First-principles data

At the r²SCAN level, CaMnO5Si in #15 (remark: not an altermagnet) shows a spin polarisation of a current along its best direction of 0.00 %, a largest altermagnetic splitting of 0.00 eV and a mean altermagnetic splitting of 0.000 eV.
According to r²SCAN, Fe2ZrO5 in C2/c (remark: not an altermagnet) has a spin polarisation of a current along its best direction of 0.00 %, a largest altermagnetic splitting of 0.00 eV and a mean altermagnetic splitting of 0.000 eV.
At the r²SCAN level, Gd3O7Ru in #36 (remark: not an altermagnet) shows a spin polarisation of a current along its best direction of 0.00 %, a largest altermagnetic splitting of 0.00 eV and a mean altermagnetic splitting of 0.000 eV.
At the r2SCAN+U level, MnO4V in #4 shows a spin polarisation of a current along its best direction of 0.00 %, a largest altermagnetic splitting of 0.00 eV, a mean altermagnetic splitting of 0.000 eV and a lead of the best altermagnetic order over the best other of -7.1 meV per magnetic atom.
According to r2SCAN+U, MgMo3O6 in #5 (remark: not an altermagnet) has a spin polarisation of a current along its best direction of 0.00 %, a largest altermagnetic splitting of 0.00 eV and a mean altermagnetic splitting of 0.000 eV.
At the r2SCAN+U level, O3V2 in #15 shows a spin polarisation of a current along its best direction of 0.00 %, a largest altermagnetic splitting of 0.00 eV, a mean altermagnetic splitting of 0.000 eV and a lead of the best altermagnetic order over the best other of -16.0 meV per magnetic atom.
At the r2SCAN+U level, InO8V3 in #15 (remark: not an altermagnet) shows a spin polarisation of a current along its best direction of 0.00 %, a largest altermagnetic splitting of 0.00 eV and a mean altermagnetic splitting of 0.000 eV.
At the r²SCAN level, Ca2FeNbO6 in #14 (remark: not an altermagnet) shows a spin polarisation of a current along its best direction of 0.00 %, a largest altermagnetic splitting of 0.00 eV and a mean altermagnetic splitting of 0.000 eV.